{"formula": "a-InGaZnO₄", "case": "O atom (neighbours Ga at 1.85 Å (which has 4 O), Zn at 1.90 Å (4 O), In at 2.26 Å (6 O), In at 2.32 Å (6 O)), defect-free, quenched sample 8, 1 eV broadening, energy scale calibrated to ZnO's measured peak", "xc": "r²SCAN with half a core hole", "remark": "not checked against measurements; a learned potential made the glass", "cross section at the 1st of 2 maxima in the O K-edge NEXAFS spectrum [Mb]": 0.97, "absolute height of the 2nd of 2 peaks in the oxygen K-edge absorption spectrum [Mb]": 1.28}